DFT-r2SCAN predicts that ZnPtNiHf (I-4m2) has a volume-normalised absorption cross-section of a small spherical particle in water over 400–700 nm of 13 μm²/μm³ and a volume-normalised absorption cross-section of a small spherical particle in water over 700–1350 nm of 4.3 μm²/μm³. DFT-r2SCAN gives LaAgSn (Pnma) a volume-normalised absorption cross-section of a small spherical particle in water over 400–700 nm of 16 μm²/μm³ and a volume-normalised absorption cross-section of a small spherical particle in water over 700–1350 nm of 4.2 μm²/μm³. DFT-r2SCAN predicts that GaZnHfSc (F-43m) has a volume-normalised absorption cross-section of a small spherical particle in water over 400–700 nm of 14 μm²/μm³ and a volume-normalised absorption cross-section of a small spherical particle in water over 700–1350 nm of 3.8 μm²/μm³. DFT-r2SCAN gives Cr3Si-type OsMo3 a volume-normalised absorption cross-section of a small spherical particle in water over 400–700 nm of 8.9 μm²/μm³ and a volume-normalised absorption cross-section of a small spherical particle in water over 700–1350 nm of 2.6 μm²/μm³. DFT-r2SCAN gives AlRhZr4 (I422) a volume-normalised absorption cross-section of a small spherical particle in water over 400–700 nm of 16 μm²/μm³ and a volume-normalised absorption cross-section of a small spherical particle in water over 700–1350 nm of 4.1 μm²/μm³. DFT-r2SCAN gives Hf2MnPd (P4/mmm) a volume-normalised absorption cross-section of a small spherical particle in water over 400–700 nm of 12 μm²/μm³ and a volume-normalised absorption cross-section of a small spherical particle in water over 700–1350 nm of 6.3 μm²/μm³. DFT-r2SCAN predicts that CoMn (R-3m) has a volume-normalised absorption cross-section of a small spherical particle in water over 400–700 nm of 14 μm²/μm³ and a volume-normalised absorption cross-section of a small spherical particle in water over 700–1350 nm of 4.6 μm²/μm³. DFT-r2SCAN predicts that Zn7Au2Pd2 (C2/m) has a volume-normalised absorption cross-section of a small spherical particle in water over 400–700 nm of 17 μm²/μm³ and a volume-normalised absorption cross-section of a small spherical particle in water over 700–1350 nm of 2.7 μm²/μm³. DFT-r2SCAN predicts that YSc3C2Te2 (P3m1) has a volume-normalised absorption cross-section of a small spherical particle in water over 400–700 nm of 13 μm²/μm³ and a volume-normalised absorption cross-section of a small spherical particle in water over 700–1350 nm of 4.6 μm²/μm³. DFT-r2SCAN gives Ga2PtCa2 (C2/m) a volume-normalised absorption cross-section of a small spherical particle in water over 400–700 nm of 26 μm²/μm³ and a volume-normalised absorption cross-section of a small spherical particle in water over 700–1350 nm of 6.8 μm²/μm³. DFT-r2SCAN gives AlGaSr (P4/nmm) a volume-normalised absorption cross-section of a small spherical particle in water over 400–700 nm of 12 μm²/μm³ and a volume-normalised absorption cross-section of a small spherical particle in water over 700–1350 nm of 3.8 μm²/μm³. DFT-r2SCAN predicts that LaBe13 (Fm-3c) has a volume-normalised absorption cross-section of a small spherical particle in water over 400–700 nm of 14 μm²/μm³ and a volume-normalised absorption cross-section of a small spherical particle in water over 700–1350 nm of 7.7 μm²/μm³. DFT-r2SCAN gives Ir2La2Ge2C (C2/m) a volume-normalised absorption cross-section of a small spherical particle in water over 400–700 nm of 14 μm²/μm³ and a volume-normalised absorption cross-section of a small spherical particle in water over 700–1350 nm of 5.1 μm²/μm³. DFT-r2SCAN predicts that Zn3Au2IrZr3 (P-62m) has a volume-normalised absorption cross-section of a small spherical particle in water over 400–700 nm of 12 μm²/μm³ and a volume-normalised absorption cross-section of a small spherical particle in water over 700–1350 nm of 6.6 μm²/μm³. DFT-r2SCAN gives CoCuGe (P4/nmm) a volume-normalised absorption cross-section of a small spherical particle in water over 400–700 nm of 16 μm²/μm³ and a volume-normalised absorption cross-section of a small spherical particle in water over 700–1350 nm of 3.8 μm²/μm³. r2SCAN+rVV10 gives SnSb11 (P3m1) a volume-normalised absorption cross-section of a small spherical particle in water over 400–700 nm of 7.4 μm²/μm³ and a volume-normalised absorption cross-section of a small spherical particle in water over 700–1350 nm of 2.0 μm²/μm³. DFT-r2SCAN gives CuSc3 (Pnma) a volume-normalised absorption cross-section of a small spherical particle in water over 400–700 nm of 19 μm²/μm³ and a volume-normalised absorption cross-section of a small spherical particle in water over 700–1350 nm of 4.6 μm²/μm³. DFT-r2SCAN gives Al5PdCo2Hf2 (P4/mbm) a volume-normalised absorption cross-section of a small spherical particle in water over 400–700 nm of 16 μm²/μm³ and a volume-normalised absorption cross-section of a small spherical particle in water over 700–1350 nm of 4.2 μm²/μm³. DFT-r2SCAN predicts that SnNbScC (P6_3mc) has a volume-normalised absorption cross-section of a small spherical particle in water over 400–700 nm of 12 μm²/μm³ and a volume-normalised absorption cross-section of a small spherical particle in water over 700–1350 nm of 5.3 μm²/μm³. DFT-r2SCAN predicts that monoclinic Bi2Rh has a volume-normalised absorption cross-section of a small spherical particle in water over 400–700 nm of 9.0 μm²/μm³ and a volume-normalised absorption cross-section of a small spherical particle in water over 700–1350 nm of 3.6 μm²/μm³. DFT-r2SCAN predicts that RhCaBN (P4/nmm) has a volume-normalised absorption cross-section of a small spherical particle in water over 400–700 nm of 34 μm²/μm³ and a volume-normalised absorption cross-section of a small spherical particle in water over 700–1350 nm of 5.3 μm²/μm³. DFT-r2SCAN gives Co4Zr4Si7 (I4/mmm) a volume-normalised absorption cross-section of a small spherical particle in water over 400–700 nm of 13 μm²/μm³ and a volume-normalised absorption cross-section of a small spherical particle in water over 700–1350 nm of 6.1 μm²/μm³. DFT-r2SCAN predicts that GaMg14Sb (P-6m2) has a volume-normalised absorption cross-section of a small spherical particle in water over 400–700 nm of 6.3 μm²/μm³ and a volume-normalised absorption cross-section of a small spherical particle in water over 700–1350 nm of 1.7 μm²/μm³. DFT-r2SCAN gives GaPdY2 (P2_1/m) a volume-normalised absorption cross-section of a small spherical particle in water over 400–700 nm of 27 μm²/μm³ and a volume-normalised absorption cross-section of a small spherical particle in water over 700–1350 nm of 5.4 μm²/μm³.